Simulation summary

| compound | case | theory | remark | ¹⁷O QCC (C_Q) [MHz] | asymmetry parameter η of the electric field gradient tensor |
|---|---|---|---|---|---|
| amorphous In-Ga-Zn oxide (In:Ga:Zn = 1:1:2) | O atom (bonded to 2 In and 2 Zn; 2.50 Å from the defect) at interstitial H (charge -1; as H on metal; nearest metals Zn at 1.8 Å, In at 1.9 Å, Zn at 2.9 Å, Ga at 3.0 Å and Zn at 3.2 Å) | r²SCAN | such values missed their lab check; a learned potential made the glass; usually not the lowest form at this charge | 2.92 | 0.85 |